First-principles data

| crystal | symmetry | case | theory | remark | hole mass (harmonic mean over directions) [m_e] | experiment |
|---|---|---|---|---|---|---|
| 4H-SiC | P6_3mc | - | WC | - | 0.620 | hole mass = 1 m_e (4H, density-of-states) |
| α-LiAlO2 | - | - | LDA | - | 1.661 | - |
| K2SnGeCl6 | Pm | -0.75% biaxial strain in the (100) plane | LDA | doubtful | 1.145 | - |
| GeSi5C6 | P31m | - | GFN1-xTB (tight binding) | - | 0.997 | - |